DFT results

Q: What does ωB97M-V//ωB97X-D3(BJ) give for the gas-phase dipolar dissociation e⁻ + GeH2(CO) → GeH2⁻ + CO⁺ + e⁻ (remark: not checked against measurements)?
A: The reaction threshold energy from thermochemistry at 0 K is 13.82 eV.

Task: estimate the r2SCAN-D4//ωB97X-D3(BJ) result for the gas-phase ion-pair formation e⁻ + NbCl4(SMe) → NbCl4⁺ + SMe⁻ + e⁻ (remark: not checked against measurements).
Answer: reaction threshold energy from thermochemistry at 0 K 8.10 eV

Task: estimate the ωB97M-V//ωB97X-D3(BJ) result for the gas-phase dissociative electron attachment e⁻ + Ta(NtBu)(NEtMe) → Ta(NEtMe)⁻ + NtBu (remark: not checked against measurements).
Answer: reaction threshold energy from thermochemistry at 0 K 5.63 eV

Task: estimate the ωB97M-V//ωB97X-D3(BJ) result for the gas-phase dissociative ionization e⁻ + ZnCp → Zn⁺ + Cp + 2 e⁻ (remark: not checked against measurements).
Answer: reaction threshold energy from thermochemistry at 0 K 10.08 eV

Q: What does PBE0-D3(BJ)//ωB97X-D3(BJ) give for the gas-phase dissociative ionization e⁻ + GaMe(dmae) → Ga(dmae)⁺ + CH3 + 2 e⁻ (dmae: 2-dimethylaminoethoxo) (remark: not checked against measurements)?
A: The reaction threshold energy from thermochemistry at 0 K is 8.54 eV.

Task: estimate the ωB97M-V//ωB97X-D3(BJ) result for the gas-phase dissociative electron attachment e⁻ + Ge(vinyl) → Ge + C2H3⁻ (remark: not checked against measurements; an atom's spin-orbit lowering may be too small).
Answer: reaction threshold energy from thermochemistry at 0 K 2.31 eV

Q: What does B2GP-PLYP-D3(BJ)//ωB97X-D3(BJ) give for the gas-phase dissociative ionization e⁻ + AuMe2 → AuMe + CH3⁺ + 2 e⁻ (remark: not checked against measurements)?
A: The reaction threshold energy from thermochemistry at 0 K is 10.81 eV.

Task: estimate the r2SCAN-D4//ωB97X-D3(BJ) result for the gas-phase ion-pair formation e⁻ + SiCl3(OPh) → SiCl3⁻ + OPh⁺ + e⁻ (remark: not checked against measurements).
Answer: reaction threshold energy from thermochemistry at 0 K 9.94 eV